Computed values

the 180° domain wall on (31-40) in wurtzite GaP, an IDB* with a kink every 3½ cells, whose step moves those kinks, at -3% biaxial strain across the polar axis / HSE06 on r2SCAN+rVV10 geometries (remark: not checked against measurements; small changes of the gap are unreliable) / computed band gap (of a single domain, on the supercell's k-mesh) 2.0 eV / computed band gap (with the walls, on the supercell's k-mesh) 2.0 eV / valence band edge relative to a single domain's -0.03 eV / conduction band edge relative to a single domain's -0.02 eV
a-HfO2 (6.7 OH/nm²), reaction [C4H9S]* + HfCl4 → Cl* + [C4H9S]HfCl3 at a full inhibitor layer of butanethiol (bound by BuSH + OH* → C4H9S* + H2O; 3.3 per nm²), 1.19 nm² cell, gas at 10 Pa / transition-state theory on r2SCAN+rVV10 (remark: not checked against measurements; from a constrained structure, not a true saddle; one patch of a glass that a learned potential made; the products lie above the transition state; with estimated vibrations) / log10 of the prefactor of the reaction from the adsorbed state in s⁻¹ (250 °C) 13.1 / log10 of the rate constant of the reaction from the adsorbed state in s⁻¹ (250 °C) 2.1
amorphous oxide of In and Ga in the atomic ratio 1:5, Ga atom (bonded to 5 O; to 6 O without the defect; 2.33 Å from the defect) at an O vacancy holding one H (charge +1; as H on metal; the missing O was bonded to 1 In and 2 Ga; nearest metals Ga at 1.8 Å, In at 2.2 Å, Ga at 2.3 Å, Ga at 3.4 Å and Ga at 3.7 Å) / DFT (r2SCAN) (remark: not checked against measurements; a learned potential made the glass; without the cell's charged background, about 0.2 eV higher per unit of positive charge; with the core hole its sign may differ) / initial-state Ga 1s binding-energy shift (relative to its element's mean in the defect-free film) -0.11 eV / initial-state Ga 1s binding-energy shift (relative to the same atom without the defect) 0.03 eV
IrF6 adsorbed on Al-precovered Ir(111) with 11.6 Al atoms per nm², 1.03 nm² cell / rev-vdW-DF2 (remark: this method missed its lab check on clean surfaces; the surface itself rearranges; an adsorbed state may be short-lived; it may split as it lands; the search may have missed a lower arrangement of the layer; it binds differently on the clean surface) / change in adsorption energy from the clean surface (positive if weaker) -4.53 eV
gaseous [GaMe2(OiPr)]2 / PBE0-D3(BJ) / Ga-C distance (centre to ligand) 1.958 Å / Ga-O distance (centre to ligand) 1.961 Å / intrinsic atomic orbital charge on the central Ga 0.96 e / Bader charge on the central Ga 1.55 e / distance between the two central atoms 2.978 Å
the gas-phase reaction Ta(NMe2)5 + H2 → TaH(NMe2)4 + HNMe2 / PBE0-D3(BJ) / magnitude of the transition state's imaginary frequency 1041 cm-1 / H-H distance in the transition state (breaking bond) 0.958 Å / Ta-N distance in the transition state (breaking bond) 2.225 Å / N-H distance in the transition state (forming bond) 1.446 Å / Ta-H distance in the transition state (forming bond) 2.055 Å
second transition state for cleavage of the Si–O bond in the SiO2 cluster model Si(OH)2F-OSiH3 by OH⁻ in water, no further explicit waters, etchant at 1 mol/L, associative path; at this point: Si-O breaks / B3LYP-D4/C-PCM / Si-O distance (bond to the leaving group) 2.561 Å / magnitude of the imaginary frequency 113 cm-1
W in Im-3m, in shear on (110) along [1-10], other stresses relaxed / RPBE (remark: the same calculation in r2SCAN missed its lab check) / ideal shear strength (first peak of the true stress) 17.9 GPa
Ga dangling bond (backed by three N) with Si in place of the Ga near the interface of Si3N4 on the polar faces of GaN, 0.6 Å into the GaN from interface 1, the Ga face, (0001), of GaN against Si3N4 / hybrid DFT (HSE06) (remark: one site in one model; this method missed its lab check) / transition level above valence band of GaN (+1/0) 2.31 eV
Ru(0001) (clean surface), reaction [C2H3O2]* + HfCl4 → Cl* + [C2H3O2]HfCl3* at a full inhibitor layer of acetic acid (bound by AcOH → C2H3O2* + ½ H2; 7.6 per nm²), less one molecule per cell,, 1.57 nm² cell / optB88-vdW//r2SCAN+rVV10 (remark: not checked against measurements) / reaction energy (from the separated reactants to the adsorbed products) -1.57 eV
Mo in Im-3m, in tension along [221], other stresses relaxed / DFT (r2SCAN) (remark: past the first instability in r2SCAN) / distance between the Mo-Mo neighbours that the load stretches most (at 22.5% tensile strain) 3.341 Å / distance between the Mo-Mo neighbours that the load stretches most (at 25% tensile strain) 3.413 Å / distance between the Mo-Mo neighbours that the load stretches most (at 27.5% tensile strain) 3.488 Å
Zr(NMe2)4 adsorbed on α-quartz SiO2(0001) with 9.7 geminal silanols per nm², coverage 0.70 per nm², intact / r2SCAN+rVV10 (remark: at best metastable, as a reacted form is lower in r2SCAN+rVV10) / net Bader charge on the adsorbate 0.03 e / vacuum level shift on adsorption -0.06 eV